Q: What does r2SCAN give for CrNi<sub>2</sub>Pt in I-4m2?
A: The states at Fermi level with spin-orbit coupling is 0.97 per eV per atom and the cohesive energy with spin-orbit coupling is 4.60 eV/atom.

Task: estimate the r²SCAN+rVV10 result for Sr<sub>3</sub>RhBi in C2/m.
Answer: field gradient Vzz (Rh) 3.01 ×10²¹ V/m², field gradient's asymmetry (Rh) 0.91, field gradient Vzz (Bi) 16.2 ×10²¹ V/m², field gradient's asymmetry (Bi) 0.56, quadrupole coupling size (Bi) 165 MHz and highest NQR line (Bi) 26.8 MHz

Q: What does r²SCAN+rVV10 give for KTbIn<sub>2</sub>Cl<sub>6</sub> in R3?
A: The mean Bader charge (K) is 0.86 e, the mean Bader charge (Tb) is 2.12 e, the mean Bader charge (In) is 0.81 e and the mean Bader charge (Cl) is -0.77 e.

Q: What does r²SCAN+U give for Cl7Cs4U in C2/m, monoclinic?
A: The electron mass (along b) is 0.75 m_e, the electron mass (at 8° from the normal to the bc plane) is 14 m_e and the electron mass (at 8° from c) is 20 m_e.